First-principles data

| Crystal | Space group | Functional | La 5d electron count per atom (filled states) | VBM-referenced center of mass of the occupied La 5d partial DOS [eV] | La 4f electron count per atom (filled states) | VBM-referenced center of mass of the occupied La 4f partial DOS [eV] | V 3d electron count per atom (filled states) | VBM-referenced center of mass of the occupied V 3d partial DOS [eV] |
|---|---|---|---|---|---|---|---|---|
| VLaCa2N4 | Pmn2_1 | DFT-r2SCAN | 1.6 | -2.14 | 0.2 | -1.40 | 3.3 | -2.56 |